Calculated properties

C on N's site with added H near the interface of Si3N4 on the polar faces of GaN, interface 1 (Si3N4 on Ga-polar GaN(0001)), 3.9 Å into the GaN | HSE06 (remark: one site in one model; not checked against measurements) | energy gained by binding H, relative to interstitial H 4.9 Å into GaN, for E_F at the GaN valence-band edge -0.36 eV | binding energy (positive if bound) relative to interstitial H 4.9 Å into the GaN, Fermi level at mid-gap of GaN 0.54 eV | binding energy of H (positive for bound) referenced to the H interstitial 4.9 Å deep in GaN, E_F at the conduction-band minimum of GaN 0.54 eV